Ba2 O6 Sn1 Zr1 (Fm$\bar{3}$m), P = 8 GPa by PBE (remark: doubtful: it includes the strain energy of another functional's geometry) => H − H(P4/mmm) -7.99 meV/atom